Calculated properties

[DFT-HSE06] Pt2Au3 (space group I4/mmm): E_form = 0.03 eV atom⁻¹